Computed values

rev-vdW-DF2 predicts that Mo-site Ti in free-standing 2H-MoS2 single layer (remark: a lower bound, as the guest's own compounds aren't counted; not checked against measurements) has a formation enthalpy of the neutral defect, ΔHf(q = 0), Mo-rich, Ti chemical potential set by hcp Ti of -0.04 eV and a formation enthalpy of the neutral defect, ΔHf(q = 0), S-rich, Ti chemical potential set by hcp Ti of -2.71 eV.
HSE06 gives an adatom of Sb on free-standing monolayer 1T-ZrSe2 (remark: not checked against measurements) a formation energy for q = 0 with μ_Sb = E(bulk Sb) of 1.90 eV.
r²SCAN+rVV10 gives OH on Se's site in free-standing monolayer 2H-MoSe2 (remark: a lower bound, as the guest's own compounds aren't counted; not checked against measurements) an E_f (q = 0), Mo-rich, μ_O from O2 gas and μ_H from H2 gas of -1.65 eV and an E_f (q = 0), Se-rich, μ_O from O2 gas and μ_H from H2 gas of -0.62 eV.
HSE06 predicts that H on Te's site in free-standing monolayer 2H-MoTe2 (remark: a lower bound, as the guest's own compounds aren't counted; not checked against measurements) has a formation energy at q = 0 under molybdenum-rich conditions with H2 gas as the hydrogen source of 1.47 eV and a formation energy at q = 0 under tellurium-rich conditions with H2 gas as the hydrogen source of 1.97 eV.
r²SCAN+rVV10 gives substitutional S on the N site (S_N) in freestanding monolayer h-BN (remark: depends on the cell's size; a lower bound, as the guest's own compounds aren't counted; not checked against measurements) an E_form (neutral, B-rich, α-S reservoir) of 2.29 eV and an E_form (neutral, N-rich, α-S reservoir) of 4.98 eV.
rev-vdW-DF2 predicts that a single Nb-for-W substitution in a freestanding 2H-WSe2 monolayer strained in plane to εxx = εyy = +4% (remark: not checked against measurements) has a neutral formation energy from bcc Nb and bcc W of -1.11 eV.
HSE06 predicts that C_In point defect in suspended monolayer InSe (remark: not checked against measurements) has a formation energy when neutral (from graphite and solid In) of 5.27 eV.
HSE06 predicts that V substituting for S in a free-standing 2H-WS2 monolayer (remark: a hybrid suits the metal reservoir poorly; a lower bound, as the guest's own compounds aren't counted; not checked against measurements) has an E^f(q = 0) at the W-rich limit, V chemical potential set by bulk bcc V of 2.09 eV and an E^f(q = 0) at the S-rich limit, V chemical potential set by bulk bcc V of 3.46 eV.
HSE06 predicts that F at the Se site of monolayer PdSe2 in the pentagonal phase (free-standing) (remark: a hybrid suits the metal reservoir poorly; not checked against measurements) has an uncharged-defect formation energy (μ from F2 gas and solid Se) of -0.46 eV.
rev-vdW-DF2 gives Zr-for-Hf substitution in a freestanding 1T-phase HfSe2 monolayer (remark: a lower bound, as the guest's own compounds aren't counted; not checked against measurements) a formation enthalpy of the neutral defect, ΔHf(q = 0), Hf-rich, Zr chemical potential set by hcp Zr of -0.07 eV and a formation enthalpy of the neutral defect, ΔHf(q = 0), Se-rich, Zr chemical potential set by hcp Zr of -3.89 eV.
r²SCAN+rVV10 predicts that substitutional vanadium at the Zr site in free-standing monolayer 1T-ZrS2 (remark: a lower bound, as the guest's own compounds aren't counted; not checked against measurements) has an E^f(q = 0) at the Zr-rich limit, V chemical potential set by bulk bcc V of 2.99 eV and an E^f(q = 0) at the S-rich limit, V chemical potential set by bulk bcc V of -2.20 eV.
HSE06 predicts that 1T-SnSe2 (monolayer, free-standing), defect: Bi adatom (remark: depends on the cell's size; not checked against measurements) has a formation energy for q = 0 with μ_Bi = E(bulk Bi) of 0.85 eV.